DFT results

With transition-state theory on optB88-vdW//r2SCAN+rVV10 (no better than guessing on published processes), we obtain for the initial uptake of trichloro(cyclopentadienyl)hafnium after the inhibitor aniline (100 Pa; a full layer wherever it stays) on bare W(110) versus amorphous SiO2 with 4.1 OH per nm² (precursor at 10 Pa) (remark: r2SCAN+rVV10 missed its lab check on sticking probabilities; first steps on ideal surfaces, not a film's selectivity; one patch of a glass that a learned potential made; the limits are for a further step that takes 1 s or no time; the slab has a lower form; this approach missed its lab check on selectivity; uptake on SiO2 may be too low; uptake on W(110) may be too high) a lower estimate of log10 of the relative uptake rate, W(110) vs. SiO₂, at T = 150 °C of -2.6, a lower estimate of log10 of the relative uptake rate, W(110) vs. SiO₂, at T = 250 °C of -2.3, a lower estimate of log10 of the relative uptake rate, W(110) vs. SiO₂, at T = 350 °C of -1.8, an upper end of the range of log10(rate on W(110) / rate on SiO₂) for uptake at 150 °C of 0.2, an upper end of the range of log10(rate on W(110) / rate on SiO₂) for uptake at 250 °C of 0.9 and an upper end of the range of log10(rate on W(110) / rate on SiO₂) for uptake at 350 °C of 1.5.